DFT results

Calculations on a Zn atom (bonded to 6 O; 3.81 Å from the defect) at an O vacancy (charge 0; the missing O was bonded to 2 Ga and 1 Zn; nearest metals Ga at 1.1 Å, Zn at 2.1 Å, Ga at 2.8 Å, Ga at 3.0 Å and Ga at 3.2 Å) in InGaZnO4 in the amorphous state with HSE06 on r2SCAN geometries (remark: such values missed their lab check; a learned potential made the glass) yield a quadrupole coupling C_Q of ⁶⁷Zn of 9.6 MHz.

With DD-PBE0 on HSE06 geometries, we obtain for the C_Si-V_O complex in low quartz (SiO2) (charge -1, spin 1/2, about C1 symmetry, nucleus: O with 1 C at 1.35 Å and 1 Si at 1.69 Å, 1.35 Å from the atom with the most spin) an isotropic ¹⁷O hyperfine coupling a of -29.4 MHz, an axial ¹⁷O hyperfine coupling b (A∥ = a + 2b) of -18.1 MHz, a quadrupole coupling eQVzz/h of ¹⁷O of -9.40 MHz and a net spin on the atom (in its Voronoi cell) of 0.091 electrons.